Simulation summary

orthorhombic IrWO5 (Amm2, orthorhombic), neutral antisite iridium on the tungsten sublattice, relative to the pure elements, supercell of 28 atoms; vdW-DF2 (remark: doubtful: it includes the strain energy of another functional's geometry); E_form: 5.16 eV